Crystal & Symmetry & Method & Result \\
\hline
Sc₄Ni₃Si & Pmm2 & DFT (r2SCAN) & volume 17 Å³ per atom \\
CaVTeO₆ & P3̄1c & hybrid DFT (HSE06) & sizes of the largest moments within atomic spheres (V) 0.79 μB \\
La₆FeSn₂S₁₄ & P3 & DFT (r2SCAN) & other spins edge below the valence band top 0.71 eV; other spins edge above the conduction band bottom 0.58 eV \\
TaNbPd₂ & Pmmm & DFT (r2SCAN) & permittivity at 633 nm (ε1) -16; permittivity at 633 nm (ε2) 24 \\